compound & symmetry & system & theory & result \\
\hline
MgLa4Zn & P4/mmm & Al substituting for Mg, 1 in 4 & PET-OMat-S (machine-learned potential) & substitution energy -0.46 eV \\
CMg2(1 1 1) surface & Fm-3m & 15.7 Å thick & DFT-r2SCAN & calculated smallest direct gap 1.088 eV \\
Al3Ru6Ta2Ti & P-3m1 & - & DFT-PBEsol & elastic constant C33 407.8 GPa; elastic constant C44 120.5 GPa; Poisson's ratio (Hill average) 0.292 \\
BaFeSi3 & - & (100)-oriented slab, ≈8-Å-thick layer, indices in the ordered crystal's lattice basis & DFT-PBEsol & work function 3.29 eV \\